| Crystal | Case | Theory | Remark | Result |
|---|---|---|---|---|
| α-cristobalite SiO2(101) with 4.9 single silanols per nm² | surface O atom (bonded to H and Si, and to Hf of the adsorbate; level with the adsorbate-free surface's top heavy atom) beside the adsorbed product of the step O-Hf(NEt2)3* → O-Hf(NEt2)(NEtCHMe)* + HNEt2 (earlier: Hf(NEt2)4 binds at O-H and loses NEt2 as HNEt2), coverage 0.61 per nm² | HSE06 ΔSCF on r2SCAN+rVV10 geometries | its lab check passed, but had no case like this; the product may have lower forms | BE(O 1s) relative to E_vac of the surface prior to adsorption (single-line experimental calibration) 539.67 eV; ΔBE(O 1s) vs. the substrate peak 1.72 eV |
| hydroxylated m-HfO2(-111) with terminal and bridging OH coverages of 2.3 and 2.3 nm⁻² | surface O atom (bonded to 2 Hf, and to Hf of the adsorbate; 0.7 Å below the adsorbate-free surface's top heavy atom) beside the adsorbed product of the step O-H* + O-Hf(NEtMe)3* → (O)2Hf(NEtMe)2* + HNEtMe (earlier: Hf(NEtMe)4 binds at O-H and loses NEtMe as HNEtMe), at a coverage of 0.76/nm² | PBEsol ΔSCF on r2SCAN+rVV10 geometries | its lab check passed, but had no case like this; the product may have lower forms | BE(O 1s) relative to E_vac of the surface prior to adsorption (single-line experimental calibration) 535.23 eV; ΔBE(O 1s) vs. the substrate peak -0.11 eV |
| clean α-Al2O3(0001) | surface O atom (bonded to 5 Al; 2.2 Å below the adsorbate-free surface's top heavy atom; one of 2 alike) beside reacted SiH2 (split into Si (on O) and 2 × H (on Al)), at a coverage of 0.73/nm² | r2SCAN ΔSCF on r2SCAN+rVV10 geometries | its lab check passed, but had no case like this; other products may be lower | BE(O 1s) relative to E_vac of the surface prior to adsorption (single-line experimental calibration) 535.71 eV; ΔBE(O 1s) vs. the substrate peak 0.37 eV; initial-state term of ΔE_B(O 1s) relative to the substrate line 0.41 eV; O 1s core-level shift from the substrate line (final-state part only) -0.04 eV |